DFT results

Ir₄CuAl₅ (space group P4/mmm) by DFT-HSE06 (remark: doubtful: it includes the strain energy of another functional's geometry) → formation energy per atom -1.0 eV atom⁻¹